First-principles data

Calculations on SnMo3SeTe7 (space group P3m1) with LDA yield an atomic volume of 24.5 Å³/atom.